DFT results

| crystal | system | functional | remark | result |
|---|---|---|---|---|
| CCHCH2CHCCHCO* fragmentation step giving CHCCHCH2CHC* + CO* on an Pt(111) slab | - | optB88-vdW//rev-vdW-DF2 | not checked against measurements | reaction energy with each species adsorbed separately -0.25 eV |
| α-alumina | substitutional Sc impurity at the Al site (Sc_Al), ground-state configuration in each charge state | DD-r2SCAN | not checked against measurements | lowest eigenvalue of the elastic dipole tensor in charge state 0 (positive for lattice expansion) 11.4 eV; middle principal value of the elastic dipole tensor Pij at q = 0 (positive = expands the crystal) 14.7 eV; highest principal component of the elastic dipole tensor, P_max (charge state 0, positive for expansion of the host) 14.7 eV |
| a-In-Ga-O (In:Ga = 3:1) containing an H_i defect | - | HSE06 (relaxed in HSE06) + transition-state theory with r2SCAN prefactors | a learned potential made the glass; the activation energy is too high, to judge by measurements | SD over samples of the activation energy for defect diffusion (charge +1, 100–400 °C) 0.19 eV |
| (10-10) face of AlN with all outermost Al singly NH2-terminated and all outermost N singly H-terminated | reaction N-H* + ZrCl4 → N-ZrCl3* + HCl (first ligand exchange), simulation cell of area 0.93 nm² | transition-state theory on r2SCAN+rVV10 | this method missed its lab check on barriers; other bonds change too; the products lie above the transition state | log₁₀ of the barrier-crossing rate constant (s⁻¹) from an intermediate at 100 °C 4.9; log₁₀ of the barrier-crossing rate constant (s⁻¹) from an intermediate at 200 °C 6.5; log₁₀ of the barrier-crossing rate constant (s⁻¹) from an intermediate at 300 °C 7.5; log₁₀ of the barrier-crossing rate constant (s⁻¹) from an intermediate at 400 °C 8.2 |